In the lab, NaNbO3 (Pbcm) shows a formation enthalpy of -1315.9 kJ/mol, or -2.7277 eV/atom (298 K). At the r²SCAN+D3 level, P-phase NaNbO3 in Pbcm shows a formation energy of -2.77 eV/atom.
Experiment gives Nd2Te3 (phase not stated) a formation enthalpy of -190 kcal/mol (298 K). At the vdW-DF2 level, Nd2Te3 in Pnma shows a formation energy of -1.47 eV/atom.
Experiment gives TaCl4 (C2/m) a formation enthalpy of -705 kJ/mol (monoclinic, 298 K). According to RPBE, tantalum tetrachloride in C2/m has a formation energy of -1.30 eV/atom.
At the r²SCAN+D4 level, lillianite Pb3Bi2S6 shows a formation energy of -0.57 eV/atom.
According to HSE06+D3, BGSe in Pc has a formation energy of -1.03 eV/atom.
In the lab, ZnGeAs2 (I-42d) shows a formation enthalpy of -73.2 kJ/mol. According to r²SCAN+rVV10, chalcopyrite zinc germanium arsenide in I-42d has a formation energy of -0.21 eV/atom.
In experiments on W18O49 (P2/m), the formation enthalpy is -13800 kJ/mol, or -2.13 eV/atom (monoclinic). At the r²SCAN+D3 level, W18O49 in P2/m shows a formation energy of -2.29 eV/atom.
When Sr(OH)2 (Pnma) is measured, the formation enthalpy is -959.4 kJ/mol (298 K). According to BLYP, Sr(OH)2 in Pnma has a formation energy of -1.88 eV/atom.
At the SCAN level, Na3MoO4Cl in P4/nmm shows a formation energy of -2.23 eV/atom.
At the BLYP level, LuCoC2 in Amm2 shows a formation energy of -0.31 eV/atom.
According to r²SCAN, PtSe2 in P-3m1 has a formation energy of -0.46 eV/atom.
At the B3LYP level, Ba4Ge3S9Cl2 in P6_3 shows a formation energy of -1.58 eV/atom.
According to PBE+U, NaVSi2O6 in C2/c has a formation energy of -2.84 eV/atom.
As measured, ZnGeP2 (I-42d) has a formation enthalpy of -96.7 kJ/mol. At the BEEF-vdW level, chalcopyrite zinc germanium phosphide shows a formation energy of -0.23 eV/atom.
According to revTPSS, L12-ordered Mn3Ir has a formation energy of -0.22 eV/atom.
At the RPBE level, CdSc2S4 in Fd-3m shows a formation energy of -1.52 eV/atom.
At the vdW-DF2 level, hexagonal Pd2Ge in P-62m shows a formation energy of -0.34 eV/atom.
Measurements on CoSi2 (Fm-3m) find a formation enthalpy of -102.9 kJ/mol. According to PET-OMat (a learned potential that was trained on PBE), at its own relaxed structure and not DFT's, CaF2-type cobalt disilicide has a formation energy of -0.44 eV/atom.
In experiments on MnI2 (P-3m1), the formation enthalpy is -59.3 kcal/mol (298 K). At the r²SCAN level, manganese(II) iodide in P-3m1 shows a formation energy of -0.83 eV/atom.
According to BEEF-vdW, neodymium ditelluride in P4/nmm has a formation energy of -1.24 eV/atom.
According to PBE+U, orthoferrite ytterbium ferrite in Pnma has a formation energy of -2.44 eV/atom.
Experiment gives AuI (P42/ncm) a formation enthalpy of 0.2 kcal/mol (298 K). According to optB86b-vdW, gold(I) iodide in P4_2/ncm has a formation energy of 0.01 eV/atom.
According to PBE0, NaYTe4O10 in P4_2/nbc has a formation energy of -1.58 eV/atom.
According to vdW-DF2, hexagonal iron germanide in P6/mmm has a formation energy of 0.07 eV/atom.